Calculated properties

r²SCAN+rVV10 predicts that the band of the Si-O stretch of OH bonded to Hf and Si (one mode per cell) at the reacting site before the step O-HfCl3* + glycol → O-HfCl2(OCH2CH2OH)* + HCl (earlier: HfCl4 binds at O-H and loses Cl as HCl) on α-cristobalite SiO2(101) with 4.9 single silanols per nm² (1.6 nm² cell) (remark: not checked against measurements; less sure, as it couples to atoms that were held) has an integrated IR absorption intensity per cell, polarised along the surface normal of 27 km/mol.
r²SCAN+rVV10 gives the band of the Si-Cl stretch of Cl bonded to Si (mixed with the motion of the slab's own bonds; one mode per cell) at the reacting site after the step SiCl4(g) → SiCl3* + Cl* (at two bonded surface atoms (bare Si and bare Si)) on otherwise H-covered Si(110) (1.3 nm² cell) (remark: not checked against measurements; the product may have lower forms) an integrated IR absorption intensity per cell, polarised along the surface normal of 0.0 km/mol.